amorphous InGaZnO4, Zn atom (bonded to 5 O; to 4 O without the defect; 4.00 Å from the defect) at interstitial H (charge -1; as H on metal; nearest metals Zn at 1.8 Å, In at 2.0 Å, Ga at 2.8 Å, Ga at 3.1 Å and In at 3.2 Å); r2SCAN meta-GGA (remark: not checked against measurements; a learned potential made the glass; usually not the lowest form at this charge; without the cell's charged background, about 0.2 eV higher per unit of positive charge; with the core hole its sign may differ); initial-state Zn 1s core-level shift (CLS) from the mean Zn binding energy in the defect-free film -0.27 eV; ΔEB(Zn 1s, initial state) with respect to the same site in the defect-free cell 0.25 eV